Computed values

crystal  space group  functional  result  lab value
Ti6Ge5  Ibam  r2SCAN  resistivity ρa at T = 300 K 240 micro-ohm cm; ρ (I ∥ b) at 300 K 510 micro-ohm cm; resistivity ρc at T = 300 K 89 micro-ohm cm  -
MnP-type TeZr  -  PBEsol + spin-orbit coupling  resistivity ρa at T = 300 K 84 micro-ohm cm; ρ (I ∥ b) at 300 K 59 micro-ohm cm; resistivity ρc at T = 300 K 82 micro-ohm cm  -
tetragonal Bi₄Sc₅Se  I4/mmm, tetragonal  PBEsol + spin-orbit coupling  resistivity ρa at T = 300 K 63 micro-ohm cm; resistivity ρc at T = 300 K 91 micro-ohm cm  -
orthorhombic Cu₄Si₄Zr₃  Immm, orthorhombic  r2SCAN  resistivity ρa at T = 300 K 51 micro-ohm cm; ρ (I ∥ b) at 300 K 36 micro-ohm cm; resistivity ρc at T = 300 K 58 micro-ohm cm  -
orthorhombic Al₃Pd₅  Pbam, orthorhombic  r2SCAN  resistivity ρa at T = 300 K 28 micro-ohm cm; ρ (I ∥ b) at 300 K 21 micro-ohm cm; resistivity ρc at T = 300 K 20 micro-ohm cm  -
hexagonal Au₂GaMg  P6₃/mmc, hexagonal  PBEsol + spin-orbit coupling  resistivity ρa at T = 300 K 7.2 micro-ohm cm; resistivity ρc at T = 300 K 20 micro-ohm cm  -
LaCu2GaSi  P4/nmm  r2SCAN  resistivity ρa at T = 300 K 16 micro-ohm cm; resistivity ρc at T = 300 K 22 micro-ohm cm  -
tetragonal Nb₄NiSi  P4/mcc, tetragonal  r2SCAN  resistivity ρa at T = 300 K 130 micro-ohm cm; resistivity ρc at T = 300 K 58 micro-ohm cm  -
Ti4CO  I41md  r2SCAN  resistivity ρa at T = 300 K 54 micro-ohm cm; resistivity ρc at T = 300 K 23 micro-ohm cm  -
tetragonal In₅RhZr  P4/mmm, tetragonal  r2SCAN  resistivity ρa at T = 300 K 17 micro-ohm cm; resistivity ρc at T = 300 K 34 micro-ohm cm  -
tetragonal BaPRu  P4/nmm, tetragonal  r2SCAN  resistivity ρa at T = 300 K 39 micro-ohm cm; resistivity ρc at T = 300 K 72 micro-ohm cm  -
tetragonal In₆ScY  P4/mmm, tetragonal  r2SCAN  resistivity ρa at T = 300 K 15 micro-ohm cm; resistivity ρc at T = 300 K 16 micro-ohm cm  -
LaAuAl3  I4mm  r2SCAN  resistivity ρa at T = 300 K 14 micro-ohm cm; resistivity ρc at T = 300 K 16 micro-ohm cm  -
tetragonal Al₃V₄  I4/mmm, tetragonal  r2SCAN  resistivity ρa at T = 300 K 14 micro-ohm cm; resistivity ρc at T = 300 K 92 micro-ohm cm  -
orthorhombic GeLa  Cmcm, orthorhombic  r2SCAN  resistivity ρa at T = 300 K 89 micro-ohm cm; ρ (I ∥ b) at 300 K 54 micro-ohm cm; resistivity ρc at T = 300 K 64 micro-ohm cm  GeLa (Pnma): resistivity 67 μΩ cm (298 K)
tetragonal Ag₄In₈Sr  I4/mmm, tetragonal  r2SCAN  resistivity ρa at T = 300 K 25 micro-ohm cm; resistivity ρc at T = 300 K 22 micro-ohm cm  -
orthorhombic B₄CoSc  Pbam, orthorhombic  PBEsol  resistivity ρa at T = 300 K 31 micro-ohm cm; ρ (I ∥ b) at 300 K 37 micro-ohm cm; resistivity ρc at T = 300 K 35 micro-ohm cm  -
hexagonal Au₂Th  P6/mmm, hexagonal  r2SCAN  resistivity ρa at T = 300 K 23 micro-ohm cm; resistivity ρc at T = 300 K 20 micro-ohm cm  -
tetragonal N₅Zr₈  P4̄m2, tetragonal  r2SCAN  resistivity ρa at T = 300 K 72 micro-ohm cm; resistivity ρc at T = 300 K 38 micro-ohm cm  -
tetragonal Ir₂Si₂Y  I4/mmm, tetragonal  r2SCAN  resistivity ρa at T = 300 K 25 micro-ohm cm; resistivity ρc at T = 300 K 11 micro-ohm cm  -
tetragonal AgGa₃Sc₄  P4/mmm, tetragonal  r2SCAN  resistivity ρa at T = 300 K 50 micro-ohm cm; resistivity ρc at T = 300 K 46 micro-ohm cm  -
hexagonal AsMnPd  P6̄2m, hexagonal  PBEsol  resistivity ρa at T = 300 K 71 micro-ohm cm; resistivity ρc at T = 300 K 50 micro-ohm cm  -
orthorhombic OSc  Pmmn, orthorhombic  r2SCAN  resistivity ρa at T = 300 K 25 micro-ohm cm; ρ (I ∥ b) at 300 K 95 micro-ohm cm; resistivity ρc at T = 300 K 44 micro-ohm cm  -
tetragonal Ru₃Ta  I4/mmm, tetragonal  r2SCAN  resistivity ρa at T = 300 K 20 micro-ohm cm; resistivity ρc at T = 300 K 26 micro-ohm cm  -